Task: estimate the optB88-vdW//r2SCAN+rVV10 result for the reaction C4H9S* → C4H8 + S* + H* at a full inhibitor layer of butanethiol (bound by BuSH + NH2* → C4H9S* + NH3; 3.8 per nm²) on amine-functionalized monoclinic HfO₂(001) bearing 3.8 bridging NH₂ and 3.8 bridging OH groups per square nanometer (A = 1.06 nm² per cell) (remark: r2SCAN+rVV10 missed its lab check on layers' densities and losses; a higher saddle may lie on the way; other bonds change too; the slab has a lower form).
Answer: reaction barrier 2.88 eV